Calculated properties

At the DFT-HSE06 level, Cu2FeO2(BO3) ludwigite shows a calculated least direct gap of 3.19 eV.

At the DFT-HSE06 level, Co1 O6 Sr4 (R-3c, No. 167) shows a calculated least direct gap of 2.75 eV.